cobalt distannide (I4/mcm), Ta_Sn defect, 1 in 16
functional: PBEsol+DMFT
largest lasting moment of a d shell in the paramagnet: 0.169 μB
largest instantaneous moment of a d shell: 1.390 μB

Fe2Pt (Pnma)
functional: PBEsol+DMFT
largest lasting moment of a d shell in the paramagnet: 2.214 μB
largest instantaneous moment of a d shell: 2.607 μB

iron disilicide (P4/mmm), Sc_Fe defect, 1 in 8
functional: PBEsol+DMFT
largest lasting moment of a d shell in the paramagnet: 0.432 μB
largest instantaneous moment of a d shell: 1.654 μB

Hf5MnFe4 (P4/mmm), (110) surface, 6.6 Å film
functional: PBEsol+DMFT
largest lasting moment of a d shell in the paramagnet: 2.890 μB
largest instantaneous moment of a d shell: 3.193 μB

V2Pt9Ag (P4/mmm)
functional: PBEsol+DMFT
largest lasting moment of a d shell in the paramagnet: 0.793 μB
largest instantaneous moment of a d shell: 2.005 μB

Sb2AsS2 (C2/m), Ni_Sb defect (3-fold site), 1 in 12
functional: PBEsol+DMFT
largest lasting moment of a d shell in the paramagnet: 0.088 μB
largest instantaneous moment of a d shell: 0.832 μB

Rh2Co5 (R-3m)
functional: PBEsol+DMFT
largest lasting moment of a d shell in the paramagnet: 0.784 μB
largest instantaneous moment of a d shell: 1.645 μB

manganese disulfide, Fe_Mn defect in a sheet, 25% Fe
functional: PBEsol+DMFT
largest lasting moment of a d shell in the paramagnet: 3.143 μB
largest instantaneous moment of a d shell: 3.379 μB

Ti3Al2 (R-3m)
functional: PBEsol+DMFT
largest lasting moment of a d shell in the paramagnet: 0.332 μB
largest instantaneous moment of a d shell: 1.683 μB

tetragonal molybdenum dioxide (101), 7.8 Å film
functional: PBEsol+DMFT
largest lasting moment of a d shell in the paramagnet: 0.636 μB
largest instantaneous moment of a d shell: 1.751 μB
mass enhancement of the quasiparticles: 1.664

stannite Cu2CdSnTe4, Ni_Cu defect, 1 in 8
functional: PBEsol+DMFT
largest lasting moment of a d shell in the paramagnet: 0.848 μB
largest instantaneous moment of a d shell: 1.040 μB

TiRuFeAl (F-43m), Cu_Ru defect, 1 in 8
functional: PBEsol+DMFT
largest lasting moment of a d shell in the paramagnet: 0.537 μB
largest instantaneous moment of a d shell: 1.763 μB